Computed values

G0W0+BSE gives ordered Na₀.₅Li₀.₅AuF₄ (C2/m, monoclinic) an Eb (lowest direct exciton) of 4.630 eV. HSE06 predicts that HfNbC (Pmn2₁, orthorhombic) has a N(E) within ~0.2 eV of EF of 0.297 states/eV per atom.